With r2SCAN, we obtain for TiCoGa in P-62m a quadrupole coupling size (Ga) of 25.7 MHz and a highest NQR line (Ga) of 13.0 MHz.
Calculations on ScIr<sub>2</sub>SiB in I4mm with r2SCAN yield a resistivity times mean free path along worst axis of 16.0 ×10⁻¹⁶ Ω m².
With r2SCAN, we obtain for YPt<sub>2</sub>In<sub>7</sub> in I4/mmm an absorption of a small sphere in water (400 to 700 nm) of 14 μm²/μm³ and an absorption of a small sphere in water (700 to 1350 nm) of 4.4 μm²/μm³.
With r2SCAN+rVV10, we obtain for Sr2SnTe2S2 in P21/m an electron density of states mass of 0.58 m_e, an effective density of conduction states at 300 K of 1.1e+19 per cm³, a distance to the next conduction band of 0.41 eV, a hole mass of 0.54 m_e, a hole density of states mass of 0.65 m_e and an effective density of valence states at 300 K of 1.3e+19 per cm³.